First-principles data

KAgO in I4/mmm by HSE -> computed direct gap Eg^dir 2.94 eV